{"formula": "O vacancy with added 2 H near the interface of HfO2/SiO2 on Si(001)", "case": "0.1 Å into the amorphous SiO2 from interface 1, the upper (001) face of Si against SiO2", "xc": "HSE06 hybrid DFT", "remark": "one site in one model; one charge is only metastable; the passivant doesn't stay bonded at the defect; this method missed its lab check", "+2/0 CTL with respect to the VBM of Si [eV]": -1.02, "+1/0 CTL with respect to the VBM of Si [eV]": -2.13}
{"formula": "near-interface H interstitial in SiO₂/Si(111)", "case": "2.0 Å into the amorphous SiO2 from interface 1, bonded to 1 O at charge +1, bonded to 1 Si at charge -1", "xc": "HSE06 hybrid DFT", "remark": "one site in one model; its rebonding leaves an atom further out short of a bond; the defect moves or rebonds away from this site; its depth differs with its charge; this method missed its lab check", "0/-1 CTL with respect to the VBM of Si [eV]": 0.97, "energy from the 0/-1 defect level up to the conduction band minimum of silicon [eV]": 0.16, "trap energy ET − EV for the 0/-1 transition, with respect to the a-SiO₂ valence band [eV]": 4.49, "energy from the 0/-1 transition level up to the amorphous SiO₂ CBM [eV]": 2.98}
{"formula": "near-interface H interstitial in Si₄O₅N₂/Si(001)", "case": "1.3 Å into the Si from interface 1, bonded to 1 N at charge +1, bonded to 1 Si at charge -1", "xc": "HSE06 hybrid DFT", "remark": "one site in one model; a metastable level; its rebonding leaves an atom further out short of a bond; this method missed its lab check", "0/-1 CTL with respect to the VBM of Si [eV]": 0.59, "energy from the 0/-1 defect level up to the conduction band minimum of silicon [eV]": 0.54, "trap energy ET − EV for the 0/-1 transition, with respect to the a-Si₄O₅N₂ valence band [eV]": 3.09, "energy from the 0/-1 transition level up to the amorphous Si₄O₅N₂ CBM [eV]": 2.91}